{"formula": "Hf4CN2S2", "sg": "P-3m1", "xc": "PBEsol", "mass per unit volume [g/cc]": 10.44, "N(E_F) [per eV per atom]": 0.22}